DFT results

crystal & symmetry & case & theory & remark & result \\
\hline
monoclinic ZrO₂ & - & C on the O site next to Si on the Zr site (C_O–Si_Zr), charge +3, at a 3-fold site of O, C1 symmetry & RPBE at r2SCAN's lattice & - & ⟨d(C–O)⟩ over 2 O neighbors of the defect C 1.358 angstrom; ⟨d(Si–O)⟩ over 2 O neighbors of the defect Si 1.747 angstrom \\
HfZrO₄ & #7 & C on the O site next to La on the Zr site (C_O–La_Zr), polar orthorhombic phase, Hf and Zr in alternate (001) planes, charge +1, at a 4-fold site of O, C1 symmetry & r2SCAN & the structure may be metastable in r2SCAN & ⟨d(C–O)⟩ over 2 O neighbors of the defect C 1.505 angstrom; net integrated spin magnetization 0 μB \\